Simulation summary

Crystal, Theory, Remark, Segregation energy referenced to the solute's lowest-energy site in bulk Mo (negative values favor segregation) [eV]
intergranular diffusion of chlorine along the Σ5(310)[001] symmetrical tilt boundary of bcc molybdenum, PBEsol, the same calculation in r2SCAN missed its lab check, -1.55